Computed values

[transition-state theory on rev-vdW-DF2//r2SCAN+rVV10 (no better than guessing on published processes)] bare Ru(0001) versus 4H-SiC(0001), with one H on each top Si atom, initial uptake of bis(ethylcyclopentadienyl)ruthenium after the inhibitor aniline (100 Pa; a full layer wherever it stays), partial pressure of the precursor: 10 Pa (remark: this method missed its lab check on sticking probabilities; first steps on ideal surfaces, not a film's selectivity; this approach missed its lab check on selectivity; uptake on H-terminated SiC is rough; uptake on Ru(0001) may be too high): log10 of the uptake rate on Ru(0001) over that on H-terminated SiC (150 °C) = 37.3, log10 of the uptake rate on Ru(0001) over that on H-terminated SiC (250 °C) = 31.0, log10 of the uptake rate on Ru(0001) over that on H-terminated SiC (350 °C) = 26.5